Calculated properties

MgCu2-type SrAl2 (Fd-3m), neutral Sr vacancy, 24-atom cell, Al-rich by PBE (remark: doubtful: it includes the strain energy of another functional's geometry) => E_form 1.07 eV